When Ba2Ag4SnGe3 [P-4m2] is calculated with DFT (r2SCAN), the absorption cross section per particle volume (C_abs/V) for a small sphere immersed in water, 400 to 700 nm is 26 μm²/μm³ and the absorption cross section per particle volume (C_abs/V) for a small sphere immersed in water, 700 to 1350 nm is 7.1 μm²/μm³.
When tetragonal Ag₃Te₂ [P4mm, No. 99] is calculated with r²SCAN+rVV10, the absorption cross section per particle volume (C_abs/V) for a small sphere immersed in water, 400 to 700 nm is 11 μm²/μm³ and the absorption cross section per particle volume (C_abs/V) for a small sphere immersed in water, 700 to 1350 nm is 17 μm²/μm³.
We ran DFT (r2SCAN) on hexagonal V₄SiC₂As [P-6m2, No. 187] and found that its absorption cross section per particle volume (C_abs/V) for a small sphere immersed in water, 400 to 700 nm is 15 μm²/μm³ and its absorption cross section per particle volume (C_abs/V) for a small sphere immersed in water, 700 to 1350 nm is 4.2 μm²/μm³.
We ran DFT (r2SCAN) on tetragonal Al₇NiY₂ [I4₁md, No. 109] and found that its absorption cross section per particle volume (C_abs/V) for a small sphere immersed in water, 400 to 700 nm is 12 μm²/μm³ and its absorption cross section per particle volume (C_abs/V) for a small sphere immersed in water, 700 to 1350 nm is 3.7 μm²/μm³.
When orthorhombic Al₂Ru₃Mn [Cmmm, No. 65] is calculated with DFT (r2SCAN), the absorption cross section per particle volume (C_abs/V) for a small sphere immersed in water, 400 to 700 nm is 13 μm²/μm³ and the absorption cross section per particle volume (C_abs/V) for a small sphere immersed in water, 700 to 1350 nm is 5.2 μm²/μm³.
When tetragonal SnAgPt₆ [P4/mmm, No. 123] is calculated with DFT (r2SCAN), the absorption cross section per particle volume (C_abs/V) for a small sphere immersed in water, 400 to 700 nm is 14 μm²/μm³ and the absorption cross section per particle volume (C_abs/V) for a small sphere immersed in water, 700 to 1350 nm is 4.1 μm²/μm³.
When monoclinic ZrCu₂Rb₂Se₄ [C2/m, No. 12] is calculated with r²SCAN+rVV10, the absorption cross section per particle volume (C_abs/V) for a small sphere immersed in water, 400 to 700 nm is 12 μm²/μm³ and the absorption cross section per particle volume (C_abs/V) for a small sphere immersed in water, 700 to 1350 nm is 1.5 μm²/μm³.
When BaPdCuIn [R3m] is calculated with DFT (r2SCAN), the absorption cross section per particle volume (C_abs/V) for a small sphere immersed in water, 400 to 700 nm is 36 μm²/μm³ and the absorption cross section per particle volume (C_abs/V) for a small sphere immersed in water, 700 to 1350 nm is 6.6 μm²/μm³.
We ran DFT (r2SCAN) on hexagonal Zn₂Sc [P6₃/mmc, No. 194] and found that its absorption cross section per particle volume (C_abs/V) for a small sphere immersed in water, 400 to 700 nm is 24 μm²/μm³ and its absorption cross section per particle volume (C_abs/V) for a small sphere immersed in water, 700 to 1350 nm is 4.9 μm²/μm³.
We ran DFT (r2SCAN) on rhombohedral Pt₃Ir [R-3m, No. 166] and found that its absorption cross section per particle volume (C_abs/V) for a small sphere immersed in water, 400 to 700 nm is 9.3 μm²/μm³ and its absorption cross section per particle volume (C_abs/V) for a small sphere immersed in water, 700 to 1350 nm is 1.6 μm²/μm³.
When monoclinic RuYGeSi [P2₁/m, No. 11] is calculated with DFT (r2SCAN), the absorption cross section per particle volume (C_abs/V) for a small sphere immersed in water, 400 to 700 nm is 12 μm²/μm³ and the absorption cross section per particle volume (C_abs/V) for a small sphere immersed in water, 700 to 1350 nm is 6.9 μm²/μm³.
We ran DFT (r2SCAN) on hexagonal W₃Zr₄ [P6/mmm, No. 191] and found that its absorption cross section per particle volume (C_abs/V) for a small sphere immersed in water, 400 to 700 nm is 11 μm²/μm³ and its absorption cross section per particle volume (C_abs/V) for a small sphere immersed in water, 700 to 1350 nm is 3.6 μm²/μm³.